Measurements on Mn2GeO4 (high-pressure form, orthorhombic, Pbam) find a refractive index of 2.04 (mean index).
Task: estimate the r²SCAN+U shifted to the HSE06 gap result for β-Mn2GeO4.
Answer: refractive index at 589 nm for light polarized along a 2.02, refractive index nb at 589 nm 2.03 and c-axis refractive index at 589 nm 2.00

Q: What does DFT (r2SCAN) give for orthorhombic In2Au2Y in Pmmn?
A: The abs. cross section per particle volume (small sphere in water, 400–700 nm) is 17 μm²/μm³ and the abs. cross section per particle volume (small sphere in water, 700–1350 nm) is 4.0 μm²/μm³.

Q: What does DFT (r2SCAN) give for VRhIr4 in Cmmm?
A: The V 3d projected DOS at the Fermi level (states/eV per V atom) is 0.49, the Rh 4d projected DOS at the Fermi level (states/eV per Rh atom) is 0.55 and the Ir 5d projected DOS at the Fermi level (states/eV per Ir atom) is 0.64.

Task: estimate the DFT (r2SCAN) result for cubic ZnNi6MgN2 in Fm-3m.
Answer: ⟨V_Bader⟩(Mg) 5.3 Å3, ⟨V_Bader⟩(Ni) 12.0 Å3, ⟨V_Bader⟩(Zn) 12.5 Å3 and ⟨V_Bader⟩(N) 7.8 Å3

Q: What does DFT (r2SCAN) give for triclinic Al2MnSe3S in P1?
A: The elastic shear modulus is 21.9 GPa, the Young's modulus is 55.7 GPa, the Poisson's ratio is 0.27, the mass density is 3.69 g/cm3, the bulk modulus B is 40.4 GPa and the AU is 1.1.

Q: What does DFT (r2SCAN) give for tetragonal Zn3TiHf2 in P4/mmm?
A: The CIELAB lightness L* is 79, the redness (a*) is 1, the yellowness (b*) is 2 and the CIELAB chroma C* is 2.

Task: estimate the DFT (r2SCAN) result for hexagonal Rh6CaSiAs3 in P-6m2.
Answer: ħω_p 3.20 eV, √⟨v_F²⟩ 3.61 ×10⁵ m/s, ρ0λ product 18.2 ×10⁻¹⁶ Ω m², ħω_p,min 2.91 eV, maximum Drude plasma frequency 3.34 eV and figure of merit ρλ along the optimal transport axis 16.9 ×10⁻¹⁶ Ω m²

Q: What does DFT (r2SCAN) give for Y7PtS5 in Cmcm?
A: The Y 4d projected DOS at the Fermi level (states/eV per Y atom) is 0.64, the Pt 5d projected DOS at the Fermi level (states/eV per Pt atom) is 0.17 and the S 3p projected DOS at the Fermi level (states/eV per S atom) is 0.069.